Computed values

We ran GGA-PBEsol on Sr2RhGa [R3m] and found that its bulk modulus is 27 GPa.
When TaIr2 [Cmcm] is calculated with PET-OMat-S (machine-learned potential), the bulk modulus is 276 GPa.
When Zn2HfSnO6 [R3] is calculated with GGA-PBEsol, the bulk modulus is 166 GPa.
We ran PET-MAD-S 1.6 (machine-learned potential) on Mg3NBi [Pm-3m] and found that its bulk modulus is 71 GPa.